- Mn2 Ni1 Si1 (I4/mmm): DFT-PBEsol energy of formation -0.36 eV per atom
- SrBa2YTe4 (P2/m), on the lattice of SrCa2YTe4: r²SCAN+SOC density of states within about 0.2 eV of the Fermi level 0.256 states/eV per atom
- Ag1 Al3 Cu3 (R3m): MACE-MPA-0 (machine-learned potential) lowest optical phonon at the zone centre (negative if imaginary) 47.74 cm⁻¹
- C9H5N (P-1), at 1 GPa: rVV10 computed smallest direct gap 2.802 eV
- V2Au2Al3Ga (Fmmm): PET-MAD-S 1.6 (machine-learned potential) energy of formation -0.30 eV per atom
- TaVAl6 (Cmmm), -1% biaxial strain in the (010) plane: DFT-PBEsol computed band gap 0.00 eV
- In5 Li1 S4 Se4 (P$\bar{4}$2m), under uniaxial strain of +2% in the [110] direction: DFT-HSE06 computed smallest direct gap 2.059 eV
- K2 O7 Pb1 Si2 Sr1 (P3): DFT-r2SCAN energy of formation -2.55 eV per atom